Calculated properties

Formula  Case  Method  Remark  Average phonon-defect scattering rate at 2 THz [ns⁻¹]  Average phonon-defect scattering rate at 3 THz [ns⁻¹]  Average phonon-defect scattering rate at 4 THz [ns⁻¹]  Average phonon-defect scattering rate at 6 THz [ns⁻¹]  Average phonon-defect scattering rate at 8 THz [ns⁻¹]  Average phonon-defect scattering rate at 12 THz [ns⁻¹]
4H-SiC  niobium substitutional on silicon, 4H phase, silicon k position, q = +1, 1×10²⁶ defects/m³, no scattering by free electrons or holes  PBEsol (partly with r2SCAN force constants) + T-matrix and Boltzmann transport  the same calculation in r2SCAN missed its lab check on dopants that give free carriers; the defect's scattering is probably a little low; from a small supercell, whose images affect the defect strongly  1.0  9.7  160  180  88  72